Calculated properties

Formula	System	Functional	Remark	Result
O2(ad) → 2 O(ad) on the MeCp-precovered Ir(211) surface, 1.6 MeCp per nm²	1.82 nm² cell	harmonic transition-state theory on rev-vdW-DF2	this method missed its lab check on clean surfaces' barriers; any barrier to entering the layer is left out; no saddle was found on the path	log10 of the reactive uptake coefficient at 300 °C, excluding site blocking by the layer 0.0
interstitial O near the monoclinic HfO2(001)/amorphous SiO2 interface	0.1 Å into the monoclinic HfO2 from interface 1, bonded to 1 O at charge +2, bonded to 2 Si at charge -2	HISS	one site in one model; includes a wider rearrangement of the stack; the defect moves or rebonds away from this site; not converged with the cell's size; its depth differs with its charge; the same calculation in HSE06 missed its lab check	height of the +2/-1 charge-state transition level above the valence band maximum of monoclinic HfO2 2.51 eV
interstitial oxygen near the 4H-SiC(0001)/Al2O3 interface	4.6 Å into the amorphous Al2O3 from interface 2, the C face, (000-1), of 4H-SiC against Al2O3, bonded to 3 Al at charge -2	HSE06	one site in one model	total spin magnetic moment (q = -2) 0.00 Bohr magnetons; minimum bond length at the O atom (O–Al bond), charge state -2 1.796 Å; intrinsic atomic orbital charge, O atom, q = -2 -0.92 e
amorphous ternary oxide containing gallium and zinc in a mole ratio of 2 to 1	O atom (bonded to 3 Ga; 3.36 Å from the defect) at an O vacancy (charge +2; the missing O was bonded to 2 Ga and 1 Zn; nearest metals Ga at 1.8 Å, Zn at 2.3 Å, Ga at 2.4 Å, Ga at 3.1 Å and Ga at 3.1 Å)	r2SCAN	not checked against measurements; a learned potential made the glass; without the cell's charged background, about 0.2 eV higher per unit of positive charge; with the core hole its sign may differ	O 1s binding energy shift without final-state effects, relative to the O average in the defect-free film 0.67 eV; initial-state chemical shift of the O 1s XPS binding energy from the same atom's defect-free value -0.02 eV
amorphous ternary oxide containing indium and zinc in a mole ratio of 1 to 2	In atom (bonded to 6 O; 2.59 Å from the defect) at an O vacancy holding two H (charge +2; as one H on metal and a hydroxyl; the missing O was bonded to 2 In and 2 Zn; nearest metals Zn at 1.9 Å, In at 2.4 Å, Zn at 2.7 Å, In at 2.7 Å and Zn at 3.1 Å)	LAK on r2SCAN geometries	such values missed their lab check, which had only other elements; a learned potential made the glass	¹¹⁵In nuclear quadrupole coupling constant (C_Q) -84 MHz
bare Mo(110)	C atom (bonded to H, C and 2 Co, and to 3 Mo of the surface) of intact adsorbed dicobalt hexacarbonyl tert-butylacetylene, coverage 0.65 per nm²	RPBE ΔSCF on r2SCAN+rVV10 geometries	not checked against measurements; partly dissociated, with a bond stretched by over 18%	core-level C 1s binding-energy shift (relative to C bonded to H, C and 2 Co in gaseous CCTBA, after adding the adsorbate-free surface's work function) -1.28 eV
gaseous RhHCl3F	-	ωB97M-V//ωB97X-D3(BJ)	a species has a lower, rearranged form	lowest-energy spin multiplicity 3
near-interface O vacancy complexed with 2 H atoms at a-SiO2/β-Ga2O3(-201)	1.0 Å into the β-Ga2O3 from interface 1	HSE06	one site in one model	total spin magnetic moment (q = 0) 0.00 Bohr magnetons